## Ti4Mo3 (C2/m, no. 12), -3% biaxial strain parallel to (100)
r2SCAN results
longest distance from Mo to its first shell of neighbours: 2.860 Å
strain normal to the (100) plane: 3.812 %

## V2MoO8 (C2/m, no. 12), at p = 6 GPa
r2SCAN results
longest distance from Mo to its first shell of neighbours: 1.901 Å
change in volume: -3.231 %

## Mo2Co5Rh (Amm2), +1% biaxial strain in the (010) plane
PBEsol results
longest distance from Mo to its first shell of neighbours: 2.660 Å
strain normal to the (010) plane: -0.715 %

## Ta2MoGe2Si4 (C2, no. 5), at p = 12 GPa
r2SCAN results
longest distance from Mo to its first shell of neighbours: 2.793 Å
change in volume: -5.488 %

## MoCo5Pt6 (Immm, no. 71), at p = 4 GPa
PBEsol results
longest distance from Mo to its first shell of neighbours: 2.662 Å
change in volume: -1.470 %

## MoRu2Al6 (Fmmm), -0.5% biaxial strain in the (001) plane
r2SCAN results
longest distance from Mo to its first shell of neighbours: 3.191 Å
strain normal to the (001) plane: 0.388 %

## MnP-type molybdenum monoarsenide (Pnma, no. 62), -1% biaxial strain parallel to (001)
r2SCAN results
longest distance from Mo to its first shell of neighbours: 2.686 Å
strain normal to the (001) plane: 0.870 %

## MoFe2B4 (Immm, no. 71), -1% biaxial strain parallel to (001)
r2SCAN results
longest distance from Mo to its first shell of neighbours: 2.446 Å
strain normal to the (001) plane: 0.543 %

## TaMoRuCo4Rh (Amm2, no. 38), uniaxial strain ∥ [100]: -1.5%
r2SCAN results
longest distance from Mo to its first shell of neighbours: 2.713 Å
mean transverse strain: 0.390 %

## MoWCo4Ni2 (Cmmm, no. 65), -2.4% biaxial strain parallel to (010)
r2SCAN results
longest distance from Mo to its first shell of neighbours: 2.514 Å
strain normal to the (010) plane: 2.627 %

## WMoIrCu (Pmm2), +1% uniaxial strain along [010]
r2SCAN results
longest distance from Mo to its first shell of neighbours: 2.828 Å
mean transverse strain: -0.267 %

## NbMoCo (Cm), at 2.5 GPa
r2SCAN results
longest distance from Mo to its first shell of neighbours: 3.074 Å
change in volume: -1.125 %

## TiMo2S6 (Cm, no. 8), +1% biaxial strain parallel to (100)
r²SCAN+D3(BJ) results
longest distance from Mo to its first shell of neighbours: 2.435 Å
strain normal to the (100) plane: -0.886 %